First-principles data

delafossite CuAlO2 (R-3m), (11-20) surface, 5.7 Å film / r2SCAN+D3(BJ) / ionisation energy 4.7 eV